Simulation summary

Task: estimate the HISS result for nitrogen on the oxygen site near the interface of a-Al2O3 on a-InGaZnO4 (site in the amorphous Al2O3 film, 1.4 Å off interface 2, CN = 3 (Al)) (remark: one site in one model; one charge is only metastable; includes a wider rearrangement of the stack; not converged with the cell's size; an unsure charge correction; the same calculation in HSE06 missed its lab check).
Answer: thermodynamic charge-state transition energy (+4/+3) measured from the valence band top of amorphous InGaZnO4 3.69 eV

Task: estimate the DFT (r2SCAN) result for O interstitial near the amorphous SiO2/amorphous InGaZnO4 interface (defect 5.7 Å deep in amorphous InGaZnO4 from interface 1, attached to 1 In, 1 O and 1 Zn when its charge is +2, to 2 Ga, 1 In and 1 Zn when it is -2) (remark: one site in one model; a metastable level in HSE06; the glass itself may hold the carrier; the defect moves or rebonds away from this site; the same calculation in HSE06 missed its lab check).
Answer: thermodynamic charge-state transition energy (0/-1) measured from the valence band top of amorphous InGaZnO4 1.28 eV